First-principles data

crystal  case  functional  remark  result
bare α-Al2O3(0001) slab  ordered monolayer of the thiol C12H26S (R-SH → RS* + H*, R = dodecyl, H* on a surface anion), grafting density 2.56 molecules/nm², 1 per simulation cell  rev-vdW-DF2  this kind of calculation missed its lab check  monolayer thickness (from the uncoated surface's top atom to the molecules', not counting H) 9.1 Å
Ru on Ni's site in amorphous Ni50Zr50  mean over sites  PBEsol on r2SCAN geometries  not checked against measurements; a learned potential made the glass; only 1 site gave a value; sites were chosen for an easy hop of the host's atom  binding energy to a neighbouring Ni vacancy (positive if they attract) -0.08 eV; barrier to hop into a neighbouring Ni vacancy 0.56 eV
w-AlN  Y–vacancy pair moving on the Al sublattice, path: the lowest for long-range travel within one plane, charge -3  DFT-PBEsol  not checked against measurements  migration barrier 2.64 eV
perovskite SrTiO3:Nb,N (1 Nb_Ti + 1 N_O per 4 f.u.)  zero-stress geometry in P1, lowest-energy atomic arrangement found, axes chosen so that a_pc ≤ b_pc ≤ c_pc  DFT-PBEsol  not checked against measurements  lattice constant a 3.887 Å; lattice constant b 3.887 Å; lattice constant c 4.010 Å; volume per formula unit 60.60 Å³; mean bond angle at the anions that join octahedra 168.8 degrees
B_Se in free-standing monolayer InSe  -  DFT-HSE06  such values missed their lab check  transition level above valence band (+1/0) 0.78 eV; transition level below conduction band (+1/0) 1.49 eV; transition level relative to the vacuum level (+1/0) -5.65 eV; transition level above valence band (0/-1) 1.30 eV; transition level below conduction band (0/-1) 0.97 eV; transition level relative to the vacuum level (0/-1) -5.13 eV
gaseous GeH3(SiMe3)  name: (trimethylsilyl)germane  binary-encounter-Bethe (BEB) theory on Hartree-Fock orbitals with an ωB97M-V threshold  not checked against measurements  total electron-impact ionization cross section at 70 eV 16.5 Å²; total electron-impact ionization cross section at 100 eV 15.7 Å²; total electron-impact ionization cross section at 200 eV 12.0 Å²; total electron-impact ionization cross section at 500 eV 6.78 Å²; total electron-impact ionization cross section at 1000 eV 4.05 Å²
surface reaction Rh(CH2CHCH2)3(ads) + O(ads) → Rh(CH2CHCH2)2(ads) + CH2CHCH2O(ads) on Rh(111) bearing 10.2 preadsorbed O per nm²  lateral cell area: 1.57 nm²  optB88-vdW//rev-vdW-DF2  the same calculation in rev-vdW-DF2 missed its lab check on clean surfaces' barriers; only an estimate, as no saddle converged  activation barrier from the separately adsorbed reactants 0.96 eV
*IrF2 → *IrF + *F over Ir(111)  -  rev-vdW-DF2  this method missed its lab check  activation barrier from the adsorbed reactant 0.14 eV